{"formula": "AlZrB", "sg": "Cmcm", "xc": "r2SCAN", "ΔHf [eV atom⁻¹]": -0.60}
{"formula": "LuLa2Ge2", "sg": "P4/mbm", "xc": "r2SCAN", "ΔHf [eV atom⁻¹]": -0.88}
{"formula": "PaCsF6", "sg": "Cmme", "xc": "r2SCAN", "ΔHf [eV atom⁻¹]": -3.90}
{"formula": "Sn4P3", "sg": "R-3m", "xc": "r2SCAN", "ΔHf [eV atom⁻¹]": -0.01}
{"formula": "SbOCl9", "sg": "R3", "xc": "r2SCAN+D4", "ΔHf [eV atom⁻¹]": -0.41}
{"formula": "BaMgS2", "sg": "Cmcm", "xc": "r2SCAN+rVV10", "ΔHf [eV atom⁻¹]": -2.05}
{"formula": "CsBF4", "sg": "I41/amd", "xc": "r2SCAN+rVV10", "ΔHf [eV atom⁻¹]": -3.24, "expt.": "CsBF4 (Pnma): formation enthalpy -1887.8 kJ/mol (298 K)"}
{"formula": "Li7MgN3", "sg": "R-3m", "xc": "r2SCAN", "ΔHf [eV atom⁻¹]": -0.52}
{"formula": "Ta3GeC", "sg": "Pnma", "xc": "r2SCAN", "ΔHf [eV atom⁻¹]": -0.49}
{"formula": "Sr2V2O5", "sg": "P4/mmm", "xc": "r2SCAN", "ΔHf [eV atom⁻¹]": -2.83}
{"formula": "InCdS2Cl", "sg": "P3m1", "xc": "vdW-DF-cx", "ΔHf [eV atom⁻¹]": -0.78}
{"formula": "IrF7", "sg": "Aea2", "xc": "r2SCAN", "ΔHf [eV atom⁻¹]": -1.36}